Calculated properties

4-layer stack of InSe in AbbA BccB AbbA BccB stacking, stacking order: bottom → top, anions: uppercase, applied field: D/ε0 out of plane, positive direction: up, geometry: fixed, step: top vacuum − bottom vacuum, bare field drop: excluded by rev-vdW-DF2 (remark: not checked against measurements) → potential jump in a 2 V/nm applied perpendicular field 6004.7 mV
WSe₂–MoSe₂ bilayer stacked AbA–BaB with the upper MoSe₂ layer rotated in plane by 180°, sites lettered from the bottom, anions in capitals, strained to a common lattice, in an applied vertical field D/ε0, positive upward, atoms held fixed, steps are vacuum above minus below, without the applied field's own drop by DFT-LDA (remark: not checked against measurements) → potential jump in a 2 V/nm applied perpendicular field 2203.0 mV
3-layer MoSe₂ slab with the stacking sequence AbA BcB CaC, stacking order: bottom → top, anions: uppercase, applied field: D/ε0 out of plane, positive direction: up, geometry: fixed, step: top vacuum − bottom vacuum, bare field drop: excluded by DFT-LDA (remark: not checked against measurements) → potential jump in a 2 V/nm applied perpendicular field 3246.5 mV
MoS₂–WS₂ bilayer stacked AbA–BaB with the upper WS₂ layer rotated in plane by 180°, sites lettered from the bottom, anions in capitals, strained to a common lattice, in an applied vertical field D/ε0, positive upward, atoms held fixed, steps are vacuum above minus below, without the applied field's own drop by rev-vdW-DF2 (remark: not checked against measurements) → potential jump in a 2 V/nm applied perpendicular field 2115.4 mV
a parallel bilayer of WSe2 in AbA BcB stacking, sites lettered from the bottom, anions in capitals, in an applied vertical field D/ε0, positive upward, atoms held fixed, steps are vacuum above minus below, without the applied field's own drop by DFT-LDA (remark: not checked against measurements) → potential jump in a 2 V/nm applied perpendicular field 2178.4 mV
3-layer MoS₂ slab with the stacking sequence AbA BcB CaC, stacking order: bottom → top, anions: uppercase, applied field: D/ε0 out of plane, positive direction: up, geometry: fixed, step: top vacuum − bottom vacuum, bare field drop: excluded by DFT-LDA (remark: not checked against measurements) → potential jump in a 2 V/nm applied perpendicular field 2951.8 mV
Janus MoSSe homobilayer with atomic sequence Se-Mo-S-S-Mo-Se and stacking sequence AbA BcB from bottom to top, stacking order: bottom → top, anions: uppercase, applied field: D/ε0 out of plane, positive direction: up, geometry: fixed, step: top vacuum − bottom vacuum, bare field drop: excluded by r2SCAN+rVV10 (remark: not checked against measurements) → potential jump in a 2 V/nm applied perpendicular field 2074.1 mV